Simulation summary

DFT-r2SCAN predicts that interstitial H next to interstitial N in wurtzite AlN (P63mc) (charge -2, Cs symmetry, local vibrational mode: the 4th highest of 4) has a harmonic wavenumber of 1026 cm-1, a harmonic wavenumber (¹⁵N in place of ¹⁴N at the defect's N) of 1012 cm-1 and a harmonic wavenumber (¹⁵N in place of ¹⁴N at an N 1.55 Å from the defect's N) of 1013 cm-1.